Computed values

| formula | space group | case | method | remark | highest Γ-point phonon frequency [cm-1] |
|---|---|---|---|---|---|
| SrAuSn2Si | I4mm | - | r2SCAN meta-GGA | without LO-TO splitting | 335 |
| MnZnGe | No. 129 | - | HISS | not the ground state; without LO-TO splitting | 240 |
| Co₃Nb₂O₈ | No. 2 | - | r2SCAN meta-GGA | without LO-TO splitting | 782 |
| Pb₂O₃ | No. 14 | at 4 GPa | r2SCAN meta-GGA | without LO-TO splitting | 593 |
| CaTi2Cu3 | P4/mmm | - | SevenNet-0 (machine-learned potential) | without LO-TO splitting | 226 |
| BiAg₂GaS₄ | No. 82 | - | r2SCAN meta-GGA | without LO-TO splitting | 330 |
| cubic perovskite RbZnF3 | Pm-3m | - | DFT (PBEsol) | without LO-TO splitting | 368 |
| GaSb3N3As | P3m1 | - | HSE12s | doubtful: this method may have relaxed the cell to another structure than the given one; without LO-TO splitting | 652 |
| NbRuCo₂ | No. 123 | +4.5% shear strain between [001] and [110] | r2SCAN meta-GGA | without LO-TO splitting | 254 |
| LaLu3N2Se2F2 | Cm | +1% biaxial strain in the (010) plane | DFT (PBEsol) | without LO-TO splitting | 588 |
| CsPdO6Br | P312 | on the lattice of CsPdO6I | HSE06 hybrid DFT | without LO-TO splitting | 666 |
| antifluorite Mg₂C | - | - | SevenNet-0+D3(BJ) (machine-learned potential) | without LO-TO splitting | 523 |